Calculations on the Mg_Hf–Nb_Hf pair in m-hafnia (charge -2, spin 1/2, about C1 symmetry, nucleus: Hf with 7 O at 1.99 to 2.28 Å, 3.38 Å from the atom with the most spin) with PBEsol on HSE06 geometries (remark: hardly checked against measurements for such a metal; the isotropic part lacks core polarization) yield an isotropic ¹⁷⁷Hf hyperfine coupling a of 33.0 MHz and an axial ¹⁷⁷Hf hyperfine coupling b (A∥ = a + 2b) of 0.70 MHz.